Relaxed structures from a DFT study of interstitial V at the Lomer edge dislocation in Si (Fd-3m)

They can include metastable forms and reference structures, such as a clean host or a free molecule. Learned potentials proposed many of the starting structures, and made any amorphous part.

The host after the guest has left (Si560), relaxed in r2SCAN:
560
Lattice="19.118 -19.3038 -1.9265 19.1181 19.3038 1.9234 0 0 15.3992" pbc="T T T"
Si 19.313 -17.091 -0.065
Si 17.541 -15.645 -0.1
Si 33.273 -4.859 -0.074
Si 21.303 -15.771 -0.034
Si 19.66 -11.685 -0.011
Si 23.487 -11.706 -0.009
Si 12.15 -11.553 -0.001
Si 15.912 -11.649 -0.005
Si 25.464 -10.358 -0.008
Si 10.213 -10.29 -0.001
Si 14.061 -10.272 -0.002
Si 17.799 -10.286 -0.006
Si 21.578 -10.305 -0.007
Si 8.262 -6.462 0.002
Si 12.107 -6.456 -0.001
Si 15.822 -6.289 -0.001
Si 19.532 -6.174 -0.004
Si 23.4 -6.152 -0.006
Si 27.336 -6.057 -0.016
Si 31.224 -6.11 -0.036
Si 10.182 -5.226 0
Si 6.475 -5.011 0.004
Si 13.89 -5.006 0
Si 17.577 -4.799 -0.003
Si 21.399 -4.792 -0.004
Si 25.292 -4.736 -0.008
Si 29.288 -4.615 -0.027
Si 8.991 -1.236 -0.001
Si 11.375 -1.235 0
Si 5.392 -0.76 0.002
Si 14.98 -0.756 -0.002
Si 1.517 -0.696 0.008
Si 18.861 -0.7 -0.002
Si 22.743 -0.66 -0.002
Si 35.875 -0.686 0.035
Si 31.976 -0.566 0.026
Si 26.693 -0.543 -0.003
Si 33.324 -3.513 1.83
Si 18.827 -18.228 1.923
Si 17.652 -14.406 1.922
Si 21.439 -14.438 1.922
Si 23.43 -13.097 1.922
Si 15.865 -12.957 1.923
Si 19.585 -13.036 1.922
Si 10.201 -9.007 1.924
Si 14.053 -8.989 1.923
Si 17.79 -8.957 1.923
Si 29.302 -8.954 1.918
Si 21.565 -8.923 1.921
Si 25.453 -8.929 1.92
Si 8.265 -7.742 1.924
Si 12.126 -7.732 1.924
Si 15.896 -7.601 1.923
Si 19.634 -7.538 1.922
Si 23.482 -7.549 1.921
Si 27.376 -7.493 1.918
Si 10.172 -3.98 1.925
Si 6.548 -3.704 1.928
Si 13.792 -3.705 1.925
Si 17.387 -3.445 1.923
Si 21.219 -3.424 1.922
Si 25.161 -3.343 1.919
Si 29.258 -3.174 1.896
Si 8.479 -2.466 1.923
Si 11.863 -2.466 1.927
Si 4.937 -2.085 1.929
Si 15.397 -2.088 1.923
Si 35.285 -2.106 1.897
Si 19.201 -2.044 1.923
Si 23.065 -2.017 1.921
Si 31.468 -2.03 1.866
Si 27.057 -1.91 1.915
Si 7.94 1.898 1.925
Si 12.457 1.897 1.924
Si 3.952 2.041 1.923
Si 16.47 2.024 1.923
Si 20.342 2.057 1.924
Si 24.154 2.098 1.926
Si 34.809 2.204 1.882
Si 31.114 2.423 1.94
Si 10.2 3.105 1.925
Si 14.358 3.339 1.924
Si 6.055 3.351 1.924
Si 18.317 3.435 1.924
Si 22.158 3.459 1.924
Si 25.776 3.699 1.937
Si 29.415 3.952 1.942
Si 8.261 7.476 1.92
Si 12.136 7.468 1.921
Si 16.05 7.56 1.923
Si 19.896 7.56 1.924
Si 23.63 7.625 1.924
Si 27.403 7.745 1.925
Si 10.195 8.907 1.918
Si 14.063 8.915 1.92
Si 17.966 8.948 1.923
Si 21.735 8.988 1.924
Si 25.474 9.01 1.924
Si 23.656 13.017 1.932
Si 16.097 13.103 1.912
Si 19.936 13.141 1.942
Si 21.893 14.515 1.938
Si 27.714 2.447 1.952
Si 33.044 3.67 1.971
Si 18.056 14.534 1.95
Si 12.15 -11.553 3.847
Si 25.464 -10.357 3.849
Si 10.213 -10.291 3.848
Si 14.062 -10.272 3.848
Si 21.578 -10.304 3.85
Si 8.263 -6.464 3.848
Si 12.107 -6.456 3.848
Si 15.822 -6.29 3.848
Si 19.532 -6.174 3.848
Si 23.4 -6.153 3.847
Si 27.338 -6.053 3.847
Si 31.236 -6.09 3.847
Si 10.181 -5.227 3.848
Si 6.475 -5.014 3.848
Si 13.89 -5.008 3.848
Si 17.577 -4.799 3.848
Si 21.398 -4.792 3.847
Si 33.276 -4.804 3.847
Si 25.29 -4.736 3.847
Si 29.29 -4.606 3.847
Si 8.973 -1.231 3.848
Si 11.362 -1.227 3.849
Si 34.51 -0.982 3.846
Si 32.02 -0.88 3.846
Si 14.979 -0.755 3.847
Si 5.335 -0.739 3.849
Si 18.865 -0.699 3.847
Si 22.755 -0.662 3.847
Si 1.339 -0.61 3.849
Si 26.723 -0.553 3.846
Si 12.841 0.547 3.848
Si 7.507 0.555 3.849
Si 3.516 0.705 3.849
Si 16.796 0.672 3.848
Si 20.685 0.712 3.847
Si 24.578 0.76 3.847
Si 30.724 1.114 3.846
Si 35.501 1.089 3.846
Si 28.276 1.168 3.845
Si 10.202 4.567 3.848
Si 14.232 4.735 3.848
Si 6.182 4.75 3.848
Si 18.134 4.805 3.848
Si 21.958 4.815 3.848
Si 25.646 5.018 3.847
Si 33.07 5.037 3.846
Si 29.361 5.227 3.847
Si 8.242 6.033 3.848
Si 12.166 6.024 3.848
Si 16.127 6.159 3.848
Si 20 6.191 3.848
Si 23.711 6.307 3.847
Si 27.432 6.461 3.847
Si 31.272 6.474 3.846
Si 14.052 10.346 3.845
Si 17.956 10.339 3.848
Si 21.722 10.329 3.848
Si 25.459 10.3 3.848
Si 16.027 11.712 3.845
Si 23.61 11.69 3.849
Si 12.113 11.781 3.841
Si 19.313 -17.09 3.911
Si 21.304 -15.77 3.879
Si 17.541 -15.645 3.945
Si 19.66 -11.685 3.855
Si 23.488 -11.705 3.852
Si 15.912 -11.649 3.851
Si 17.799 -10.286 3.851
Si 19.868 11.748 3.85
Si 18.156 15.927 3.898
Si 22.038 15.886 3.867
Si 20.203 17.296 3.868
Si 18.846 -18.561 5.74
Si 27.714 2.446 5.739
Si 33.044 3.669 5.721
Si 21.442 -14.43 5.805
Si 23.433 -13.094 5.787
Si 15.84 -12.95 5.784
Si 19.602 -13.013 5.807
Si 10.2 -9.007 5.772
Si 14.052 -8.989 5.773
Si 17.789 -8.954 5.776
Si 29.302 -8.953 5.775
Si 21.564 -8.923 5.777
Si 25.453 -8.929 5.776
Si 8.264 -7.742 5.772
Si 12.124 -7.732 5.772
Si 15.894 -7.601 5.774
Si 19.634 -7.537 5.775
Si 23.481 -7.548 5.775
Si 27.376 -7.492 5.777
Si 10.171 -3.979 5.771
Si 6.549 -3.706 5.77
Si 13.791 -3.704 5.771
Si 17.387 -3.444 5.771
Si 21.219 -3.422 5.772
Si 25.162 -3.34 5.773
Si 29.259 -3.172 5.797
Si 8.478 -2.466 5.772
Si 11.862 -2.466 5.77
Si 4.937 -2.087 5.769
Si 15.396 -2.088 5.772
Si 35.285 -2.106 5.795
Si 19.201 -2.043 5.772
Si 23.065 -2.016 5.773
Si 31.469 -2.029 5.827
Si 27.058 -1.908 5.778
Si 7.94 1.898 5.772
Si 12.458 1.898 5.773
Si 3.953 2.042 5.774
Si 16.469 2.025 5.772
Si 20.341 2.057 5.771
Si 24.154 2.097 5.769
Si 34.809 2.204 5.811
Si 31.115 2.422 5.753
Si 10.2 3.106 5.772
Si 14.358 3.34 5.773
Si 6.057 3.353 5.773
Si 18.316 3.435 5.772
Si 22.158 3.458 5.771
Si 25.776 3.697 5.756
Si 29.416 3.95 5.751
Si 8.261 7.477 5.774
Si 12.135 7.469 5.773
Si 16.048 7.56 5.773
Si 19.895 7.559 5.772
Si 23.63 7.624 5.77
Si 27.403 7.744 5.769
Si 10.195 8.908 5.774
Si 14.061 8.916 5.773
Si 17.965 8.947 5.773
Si 21.735 8.987 5.772
Si 25.474 9.009 5.771
Si 23.661 13.01 5.772
Si 16.077 13.11 5.773
Si 19.946 13.122 5.773
Si 18.06 14.492 5.773
Si 21.896 14.5 5.772
Si 17.659 -14.348 5.853
Si 33.324 -3.513 5.863
Si 18.157 15.927 7.648
Si 19.196 -17.235 7.688
Si 17.41 -15.803 7.698
Si 21.22 -15.847 7.695
Si 19.663 -11.672 7.725
Si 23.488 -11.703 7.71
Si 12.151 -11.568 7.684
Si 15.895 -11.643 7.706
Si 25.465 -10.356 7.705
Si 10.215 -10.3 7.69
Si 14.049 -10.267 7.702
Si 17.791 -10.288 7.702
Si 21.582 -10.296 7.712
Si 8.264 -6.467 7.698
Si 12.104 -6.455 7.695
Si 15.82 -6.286 7.696
Si 19.531 -6.17 7.697
Si 23.403 -6.146 7.697
Si 27.338 -6.054 7.709
Si 31.225 -6.109 7.729
Si 10.18 -5.226 7.696
Si 6.476 -5.014 7.695
Si 13.888 -5.005 7.696
Si 17.576 -4.797 7.697
Si 21.399 -4.789 7.697
Si 25.294 -4.732 7.699
Si 29.289 -4.613 7.719
Si 8.991 -1.237 7.697
Si 11.375 -1.234 7.697
Si 5.392 -0.759 7.695
Si 14.98 -0.755 7.697
Si 1.517 -0.695 7.69
Si 18.861 -0.699 7.697
Si 22.744 -0.66 7.697
Si 35.875 -0.686 7.656
Si 31.975 -0.566 7.667
Si 26.693 -0.543 7.697
Si 7.532 0.55 7.696
Si 12.843 0.548 7.697
Si 3.591 0.681 7.693
Si 16.794 0.672 7.697
Si 20.677 0.715 7.697
Si 24.559 0.767 7.697
Si 34.136 0.801 7.66
Si 28.162 1.242 7.692
Si 30.544 1.237 7.695
Si 10.2 4.566 7.698
Si 6.179 4.749 7.701
Si 14.232 4.735 7.698
Si 18.133 4.805 7.697
Si 21.957 4.815 7.695
Si 25.651 5.009 7.682
Si 33.076 4.992 7.662
Si 29.363 5.213 7.676
Si 8.241 6.031 7.7
Si 12.165 6.023 7.698
Si 16.126 6.159 7.698
Si 20 6.192 7.696
Si 23.716 6.302 7.689
Si 31.284 6.449 7.679
Si 27.437 6.455 7.685
Si 14.052 10.346 7.701
Si 17.956 10.338 7.698
Si 21.722 10.328 7.695
Si 25.459 10.298 7.695
Si 16.028 11.712 7.701
Si 19.868 11.747 7.695
Si 23.61 11.689 7.694
Si 12.114 11.781 7.706
Si 22.039 15.885 7.679
Si 20.204 17.295 7.677
Si 33.274 -4.859 7.767
Si 18.841 -18.577 9.622
Si 17.596 -14.455 9.622
Si 21.399 -14.48 9.621
Si 19.55 -13.073 9.622
Si 23.403 -13.123 9.621
Si 15.837 -12.967 9.623
Si 10.205 -9.021 9.621
Si 14.041 -8.981 9.622
Si 29.3 -8.96 9.634
Si 17.782 -8.95 9.622
Si 21.573 -8.903 9.622
Si 25.457 -8.923 9.626
Si 8.269 -7.751 9.621
Si 12.116 -7.727 9.622
Si 15.889 -7.597 9.622
Si 19.632 -7.534 9.622
Si 23.49 -7.537 9.623
Si 27.38 -7.491 9.631
Si 10.186 -3.984 9.622
Si 6.574 -3.715 9.622
Si 13.8 -3.706 9.622
Si 17.391 -3.443 9.622
Si 21.225 -3.42 9.622
Si 33.454 -3.37 9.621
Si 25.176 -3.332 9.622
Si 29.321 -3.118 9.621
Si 8.496 -2.47 9.622
Si 11.874 -2.468 9.622
Si 4.974 -2.093 9.621
Si 15.401 -2.087 9.622
Si 19.205 -2.041 9.622
Si 23.071 -2.011 9.622
Si 35.558 -2.022 9.609
Si 27.076 -1.893 9.623
Si 31.584 -1.898 9.614
Si 7.933 1.896 9.622
Si 12.454 1.896 9.623
Si 3.932 2.029 9.622
Si 16.464 2.024 9.622
Si 20.329 2.058 9.622
Si 24.131 2.101 9.621
Si 34.544 2.117 9.61
Si 27.652 2.478 9.616
Si 31.034 2.475 9.62
Si 10.195 3.105 9.622
Si 6.04 3.346 9.622
Si 14.354 3.338 9.623
Si 18.309 3.436 9.622
Si 22.142 3.461 9.622
Si 25.729 3.723 9.62
Si 32.947 3.734 9.616
Si 29.343 3.99 9.618
Si 8.26 7.475 9.626
Si 12.135 7.467 9.625
Si 16.049 7.559 9.624
Si 19.896 7.559 9.621
Si 23.632 7.62 9.616
Si 27.404 7.737 9.612
Si 10.195 8.907 9.628
Si 14.063 8.914 9.626
Si 17.967 8.947 9.623
Si 21.737 8.985 9.618
Si 25.476 9.006 9.616
Si 23.658 13.014 9.613
Si 16.098 13.103 9.634
Si 19.938 13.139 9.604
Si 18.057 14.533 9.596
Si 21.895 14.513 9.607
Si 17.41 -15.803 11.545
Si 21.22 -15.847 11.548
Si 19.661 -11.673 11.519
Si 23.484 -11.707 11.533
Si 15.893 -11.643 11.539
Si 25.461 -10.363 11.54
Si 14.048 -10.266 11.543
Si 17.789 -10.287 11.543
Si 21.58 -10.298 11.532
Si 8.272 -6.471 11.546
Si 12.109 -6.457 11.549
Si 15.824 -6.287 11.547
Si 19.535 -6.169 11.546
Si 23.41 -6.142 11.548
Si 31.271 -6.058 11.546
Si 27.358 -6.035 11.547
Si 10.187 -5.227 11.549
Si 6.487 -5.019 11.547
Si 13.892 -5.006 11.548
Si 17.579 -4.797 11.547
Si 21.404 -4.788 11.547
Si 33.334 -4.759 11.546
Si 25.303 -4.726 11.548
Si 29.322 -4.578 11.547
Si 8.995 -1.237 11.547
Si 11.378 -1.236 11.548
Si 5.399 -0.761 11.548
Si 14.98 -0.756 11.547
Si 1.526 -0.7 11.548
Si 18.86 -0.7 11.547
Si 22.74 -0.658 11.547
Si 35.899 -0.668 11.546
Si 26.688 -0.54 11.547
Si 31.982 -0.548 11.546
Si 7.535 0.548 11.548
Si 12.844 0.548 11.548
Si 3.593 0.676 11.548
Si 16.793 0.672 11.547
Si 20.674 0.716 11.547
Si 24.553 0.77 11.547
Si 34.113 0.783 11.546
Si 28.148 1.248 11.546
Si 30.53 1.244 11.547
Si 10.195 4.563 11.548
Si 6.167 4.741 11.547
Si 14.229 4.733 11.548
Si 18.13 4.805 11.548
Si 21.951 4.817 11.547
Si 25.63 5.026 11.548
Si 33.038 5.035 11.546
Si 29.337 5.236 11.547
Si 8.231 6.024 11.546
Si 12.162 6.02 11.548
Si 16.124 6.158 11.548
Si 19.996 6.193 11.547
Si 23.7 6.315 11.549
Si 27.414 6.473 11.548
Si 31.252 6.48 11.546
Si 21.723 10.331 11.539
Si 25.461 10.294 11.543
Si 23.613 11.691 11.539
Si 19.869 11.757 11.536
Si 18.277 15.87 11.543
Si 22.1 15.854 11.543
Si 20.291 17.263 11.542
Si 19.196 -17.235 11.556
Si 12.149 -11.566 11.561
Si 10.213 -10.297 11.556
Si 14.059 10.346 11.553
Si 17.966 10.334 11.551
Si 16.044 11.707 11.556
Si 12.112 11.77 11.57
Si 21.441 -14.432 13.438
Si 17.658 -14.348 13.391
Si 19.601 -13.013 13.437
Si 18.846 -18.561 13.504
Si 23.431 -13.097 13.456
Si 15.84 -12.95 13.461
Si 10.199 -9.005 13.475
Si 14.052 -8.989 13.472
Si 17.788 -8.954 13.469
Si 29.299 -8.961 13.457
Si 21.564 -8.923 13.465
Si 25.451 -8.931 13.463
Si 8.263 -7.74 13.476
Si 12.124 -7.731 13.474
Si 15.894 -7.6 13.472
Si 19.634 -7.537 13.469
Si 23.481 -7.549 13.467
Si 27.375 -7.496 13.46
Si 10.185 -3.983 13.474
Si 6.574 -3.716 13.473
Si 13.8 -3.707 13.473
Si 17.391 -3.443 13.472
Si 21.224 -3.421 13.472
Si 33.454 -3.37 13.472
Si 25.176 -3.332 13.472
Si 29.321 -3.118 13.472
Si 8.496 -2.469 13.473
Si 11.874 -2.468 13.474
Si 4.974 -2.094 13.475
Si 15.401 -2.088 13.472
Si 19.205 -2.042 13.472
Si 23.07 -2.012 13.472
Si 35.558 -2.022 13.482
Si 27.076 -1.892 13.471
Si 31.584 -1.898 13.478
Si 7.933 1.896 13.473
Si 12.454 1.896 13.473
Si 3.932 2.029 13.474
Si 16.464 2.024 13.473
Si 20.329 2.058 13.473
Si 24.13 2.102 13.473
Si 34.544 2.117 13.481
Si 27.652 2.478 13.476
Si 31.034 2.475 13.473
Si 10.194 3.104 13.473
Si 6.04 3.346 13.473
Si 14.354 3.338 13.473
Si 18.309 3.436 13.473
Si 22.141 3.461 13.473
Si 25.729 3.723 13.475
Si 32.947 3.734 13.476
Si 29.343 3.989 13.476
Si 8.253 7.465 13.471
Si 12.135 7.463 13.473
Si 16.052 7.557 13.473
Si 19.901 7.557 13.473
Si 23.628 7.628 13.478
Si 27.4 7.742 13.481
Si 10.187 8.891 13.472
Si 14.065 8.91 13.473
Si 17.973 8.942 13.473
Si 21.732 8.997 13.475
Si 25.472 9.014 13.477
Si 23.675 13 13.47
Si 16.111 13.122 13.473
Si 19.969 13.113 13.472
Si 18.102 14.497 13.472
Si 21.919 14.495 13.471
Si 7.532 0.55 15.4
Si 12.843 0.547 15.398
Si 3.591 0.68 15.403
Si 16.794 0.672 15.397
Si 20.677 0.714 15.397
Si 24.558 0.766 15.396
Si 34.136 0.801 15.432
Si 28.162 1.242 15.401
Si 30.544 1.237 15.399
Si 10.2 4.563 15.398
Si 6.177 4.745 15.395
Si 14.232 4.733 15.398
Si 18.135 4.804 15.398
Si 21.958 4.815 15.4
Si 25.65 5.011 15.41
Si 33.075 4.993 15.429
Si 29.361 5.215 15.416
Si 8.238 6.026 15.398
Si 12.165 6.02 15.398
Si 16.127 6.157 15.398
Si 20.001 6.192 15.399
Si 23.714 6.306 15.403
Si 31.283 6.45 15.413
Si 27.435 6.458 15.407
Si 14.058 10.346 15.393
Si 17.965 10.334 15.395
Si 21.719 10.336 15.405
Si 25.457 10.303 15.402
Si 16.042 11.707 15.389
Si 23.609 11.696 15.405
Si 12.111 11.769 15.375
Si 19.866 11.76 15.409
Si 18.277 15.87 15.402
Si 22.1 15.854 15.4
Si 20.291 17.263 15.401
